Calculations on Ga2 In1 Na1 S4 (space group I4/m) with hybrid DFT (HSE06) (remark: doubtful: the cell and its end members may not have kept one structure) yield a ΔH_mix relative to InGaS2 (I4/mcm) and NaGaS2 (I4/mcm) of 74.68 meV per atom.

With PET-OMat-S (machine-learned potential), we obtain for H1 Mg2 N1 (space group R-3m) (remark: without LO-TO splitting) a highest phonon wavenumber at q = 0 (without LO–TO splitting) of 830 cm-1.

With PET-OMat-S (machine-learned potential), we obtain for Bi2 Mn1 O6 (space group P-31m) (remark: not the ground state) a K0 of 90 GPa.

Calculations on TaAgCo2 (space group P4/mmm) with rSCAN yield a formation energy of 0.15 eV per atom.

Calculations on full-Heusler MnCo2Sn (uniaxial [110] strain of +3%, laterally clamped) with DFT-PBEsol yield a calculated band-gap energy of 0.00 eV.

Calculations on Al2 Ga2 Sr1 Zn2 (space group R-3m) with PET-OMat-S (machine-learned potential) yield a softest optical mode frequency at q = 0 (negative if unstable) of 60.16 cm-1.

With DFT (r2SCAN), we obtain for O9 Si4 Sn1 (space group C2) (lattice fixed to that of SnGe4O9) a softest optical mode frequency at q = 0 (negative if unstable) of 47.89 cm-1, an average high-frequency dielectric constant of 3.151 and a n∞ (orientational average) of 1.775.

Calculations on ordered Mg0.5Zn0.5S (space group P-4m2) (+2% biaxial strain parallel to (001)) with hybrid DFT (HSE06) yield a calculated lowest direct bandgap of 3.537 eV.

Calculations on Al2GaP3Ge3S3 (space group P31m) with DFT (LDA) yield a calculated band-gap energy of 0.53 eV.

Calculations on Al2Sn2Se3S (space group Fmm2) with DFT (r2SCAN) yield a lattice constant a of 6.204 angstrom, a cell parameter along the b axis of 11.17 angstrom, a cell length c of 11.90 angstrom, a ρ of 4.513 g/cm^3, an average nearest-neighbor distance ⟨dNN⟩ of 2.511 angstrom and a smallest first-neighbour distance of selenium of 2.409 angstrom.

Calculations on P1 S1 Ti1 (space group Immm) with HISS+SOC yield a density of states within about 0.2 eV of the Fermi energy of 0.113 states/eV per atom.

Calculations on O3 Pb1 Ti1 (space group P21/m) (biaxially strained by +3% in the (100) plane, cell otherwise fixed) with DFT-PBEsol yield an E(ε) − E(0) of 10.05 meV per atom and an average of the two in-plane principal stresses (tension taken as positive) of 3.350 GPa.

With DFT (r2SCAN), we obtain for Al2 Pd1 (space group Fm-3m) (+3.6% biaxial strain parallel to (001)) (remark: without LO-TO splitting) a highest phonon wavenumber at q = 0 (without LO–TO splitting) of 316 cm-1.

Calculations on Al1 Ca1 Y1 Zn1 (space group P4mm) with PET-OMat-S (machine-learned potential) (remark: without LO-TO splitting) yield a highest phonon wavenumber at q = 0 (without LO–TO splitting) of 215 cm-1.

Calculations on Ag3 Al1 Ti4 (space group I4/mmm) with RPA@r2SCAN yield a formation energy of -0.01 eV per atom.

With MACE-MPA-0+D3(BJ) (machine-learned potential), we obtain for Ba2 Ga1 O6 Sb1 (space group Fm-3m) a polycrystalline shear modulus in the Voigt-Reuss-Hill approximation of 80.40 GPa, a VRH-averaged elastic modulus E of 203.2 GPa, an elastic stiffness coefficient c11 of 213.8 GPa, an elastic stiffness coefficient c12 of 108.0 GPa, an elastic stiffness coefficient c44 of 106.5 GPa and a VRH Poisson's ratio of 0.264.